{"compound": "IrTa7", "space_group": "Pm-3, cubic", "method": "r2SCAN meta-GGA", "reflectance (450 nm) [%]": 61, "reflectance (550 nm) [%]": 60, "reflectance (633 nm) [%]": 59, "reflectance (650 nm) [%]": 60}